Simulation summary

At the OFR2 level, InGaB2As3Sb (Cm) (remark: doubtful: it includes the strain energy of another functional's geometry) shows an energy of mixing from In2B2As3Sb and Ga2B2As3Sb in the Cm structure of -6.066 meV/atom.